First-principles data

Formula & Symmetry & Functional & Volume per atom [Å^3/atom] \\
\hline
Cd4TeSe3 & P-43m & PBEsol+D3 & 29.0 \\